Simulation summary

Q: What does r²SCAN+rVV10 give for NO adsorbed on Ru(0001) precovered with 1 ML H in fcc hollows (coverage 0.99 per nm², intact) (remark: a bond of the surface opens)?
A: The shortest adsorbate–surface N–Ru distance is 2.04 Å and the maximum adsorption-induced N–O bond length change is 0.057 Å.